DFT results

| Crystal | Space group | Theory | ρλ along the worst axis [×10⁻¹⁶ Ω m²] | Spin polarization of the current [%] |
|---|---|---|---|---|
| AlMn2Nb | P4/mmm, tetragonal | r²SCAN | 15.4 | 42 |